Calculations on N substituting for O in LaYSbO2 (I4mm) (1 in 10) with DFT-PBEsol yield a substitution energy of 4.37 eV.
With HISS, we obtain for a rhombohedral BeS₅Zn₄(11-20) slab (R3m, rhombohedral) (3.7 Å film) an electron affinity of 2.64 eV.
With DFT (LDA), we obtain for a hexagonal Mg₃Pd₂PtY₃(10-10) slab (P-62m, hexagonal) (19.0 Å film) a work function of 3.35 eV.
With EV93, we obtain for a vanadium atom occupying a Mn lattice site in rhombohedral MnNa₂O₆Te (R3, rhombohedral) (1 in 4) a net spin moment of the cell of 9.997 μB and a largest spin moment on one atom of 2.778 μB.
With BLYP, we obtain for a neutral vacant Y site in monoclinic K₂SbTe₄Y (P2/m, monoclinic) (32-atom cell) (remark: doubtful: the moment doesn't fit the electron count, so bands are partly filled on this k-mesh) a theoretical widest gap near the Fermi level of 1.230 eV and a theoretical gap between filled and empty levels of 0.000 eV.
Calculations on the (101) surface of MnGaSi (I4/mmm) (8.7 Å film) with DFT-PBEsol yield a magnetic moment of 0.35 μB per atom.
Calculations on a rhombohedral LiO₃Ru(11-20) slab (R-3c, rhombohedral) (10.1 Å film) with DFT-HSE06 (remark: doubtful: it includes the strain energy of another functional's geometry) yield a surface energy of 0.51 J/m².
With DFT-r2SCAN, we obtain for a Fe atom occupying a Mo lattice site in orthorhombic ordered W₀.₅Mo₀.₅RhCo₂ (Amm2, orthorhombic) (1 in 4) a density of states within about 0.4 eV of the Fermi level of 0.657 states/eV per atom, a spin polarisation near the Fermi level of -20.74 %, a net spin moment of the cell of 18.48 μB and a largest spin moment on one atom of 3.211 μB.
Calculations on a tetragonal calcium chloride(101) slab (6.9 Å film) with DFT-r2SCAN yield a surface energy of 0.33 J/m².
With WC, we obtain for tetragonal AuRuTa (I4mm, tetragonal) (remark: doubtful: it includes the strain energy of another functional's geometry) a formation energy of -0.18 eV per atom.
Calculations on Hg3ZnSe2Te2 (R3m) with AM05 (remark: doubtful: it includes the strain energy of another functional's geometry) yield a formation energy of -0.20 eV per atom.
Calculations on a neutral vacant Al site in rhombohedral AlOZr₆ (R-3, rhombohedral) (32-atom cell, from the pure elements) with r²SCAN+D3(BJ)-ATM yield a formation energy of 4.08 eV.